Simulation summary

At the hybrid DFT (HSE06) level, a Nb_{Hf}-Sn_{Hf} pair in monoclinic HfO2 (P2_1/c) (charge -2, spin 1/2, about C1 symmetry, nucleus: Hf with 7 O at 2.05 to 2.23 Å, 3.39 Å from the atom with the most spin) (remark: hardly checked against measurements for such a metal; the isotropic part lacks core polarization) shows an A_iso(¹⁷⁷Hf) of 15.5 MHz and a dipolar ¹⁷⁷Hf hyperfine coupling constant T (A∥ = a_iso + 2T) of 0.33 MHz.
At the one-shot HSE06 on r2SCAN+rVV10 orbitals and geometries level, a free-standing rutile (P42/mnm) SnO2(110) slab with 6 cation layers (2×1, no adsorbates, 2 N_O + 1 V_O / 43 Å², dopants in cation layer 2 counted from the surface) (remark: not checked against measurements) shows a solution energy with NH3 consumed and H2O released of 2.665 eV per N.
According to RPBE on r2SCAN geometries, Pd_{Si} in WSi2 (I4/mmm) (Δμi ≤ 0 and vacancy E_f ≥ 0 as the only bounds on the rich limits, no limits from other compounds) (remark: not checked against measurements; may not be converged with the cell's size) has a heat of solution of bulk palladium at the W-rich limit of 1.18 eV and a heat of solution of bulk palladium at the Si-rich limit of 1.63 eV.
At the hybrid DFT (HSE06) level, a Cl_{S}-N_{S} pair in molybdenite (MoS2) (P6_3/mmc) (2H stacking, experimental cell dimensions, defect charge 0, trigonal C3v configuration) shows a mean separation of the defect's nitrogen atom from 3 neighbouring molybdenum atoms of 1.984 Å.
According to ωB97M-V/SMD//B3LYP-D4, the second intermediate of Si-Ge bond cleavage by F⁻ in water, computed on the Si(GeH3)(OH)2-GeH3 cluster model of SiGe (1 further explicit water, etchant at 1 mol/L, associative path; at this point: with the bond broken and a new group on the center) has a partial charge on the central Si from IAO population analysis of 1.63 e, an IAO charge q(Ge) of the leaving atom of -0.37 e and a Wiberg bond order (WBO) of the new silicon–fluorine bond of 0.61.
According to CCSD(T)//ωB97X-D3(BJ), the gas-phase protolysis Al(CH3CH(CH3)O)(CH3)2 + HBr → Al(CH3)2Br + CH3CH(CH3)OH has a heat of reaction ΔH at 298 K of -24.9 kJ/mol.
At the r2SCAN ΔSCF on r2SCAN+rVV10 geometries level, an O atom (in C5H7O2; bonded to C, and to 2 Y of the surface) of reacted acetylacetone (enol) (split into C5H7O2 (on Y) and H (on O)) on surface-fluorinated bixbyite Y2O3(111) (3.1 F_br/nm²) (coverage = 0.52/nm2) (remark: not checked against measurements; other products may be lower) shows an O 1s binding energy shift relative to O bonded to C in gas-phase acetylacetone of -0.71 eV, an initial-state part of the O 1s shift (relative to O bonded to C in gaseous Hacac) of 0.62 eV and a final-state (screening) contribution to the O 1s core-level binding-energy shift relative to O bonded to C in gaseous Hacac of -1.33 eV.
At the hybrid DFT (HSE06) level, an As vacancy near the interface of Al2O3 on an As-terminated GaAs(001) surface (3.6 Å into the GaAs from interface 1, the upper As-terminated (001) face of GaAs against Al2O3, at a site bonded to 4 Ga) (remark: one site in one model; a metastable level; the defect moves or rebonds away from this site; not converged with the cell's size; this method missed its lab check) shows an ε(-2/-3) − E_VBM, a-Al2O3 of 4.92 eV and a (-2/-3) charge transition level below the CBM of amorphous Al2O3 of 0.52 eV.